## thermal ALD of Cu on Cu(111) from Cu(P(CH3)3)(acac), then O3, doses: 10 Pa for 2 s then 100 Pa for 10 s, with 5 s purges, acac: acetylacetonate
a mean-field microkinetic model on r2SCAN+rVV10//rev-vdW-DF2 (worse than guessing on published processes) results
remark: this model missed its lab check; the growth of metal is probably false, as such processes give oxides; the model has no sink for the precursor's carbon, so any that stays limits growth; no sign that the precursor is stable; saturation is unsure, as dense layers rebuild the surface; near this end, growth that counts as self-limited may still rise with the dose
highest temperature of the ALD window, scanned from 50 to 400 °C: 200 °C

## thermal ALD of nickel on Ni(111) from (η3-allyl)(η5-cyclopentadienyl)nickel, then H2, doses: 10 Pa for 2 s then 100 Pa for 10 s, with 5 s purges
a mean-field microkinetic model on rev-vdW-DF2 (worse than guessing on published processes) results
remark: this model missed its lab check; the model has no sink for the precursor's carbon, so any that stays limits growth; no sign that the precursor is stable; the precursor may go on decomposing, so the real window may end far lower; the film may be impure
highest temperature of the ALD window, scanned from 50 to 400 °C: 400 °C

## TiF4/purge/SiH2Cl2/purge sequence for thermal ALD of TiSi2 on Si-terminated C49-TiSi2(021) (cell with a < c < b), doses: 10 Pa for 2 s then 100 Pa for 10 s, with 5 s purges
a mean-field microkinetic model on r2SCAN+rVV10//rev-vdW-DF2 (worse than guessing on published processes) results
remark: this model missed its lab check; some by-products' volatility is assumed; saturation is unsure, as dense layers rebuild the surface; a dose's limit may be the assumed depth at some temperatures; near this end, the outcome rests on a by-product's vapour pressure, which is very unsure
highest temperature of the ALD window, scanned from 50 to 400 °C: 400 °C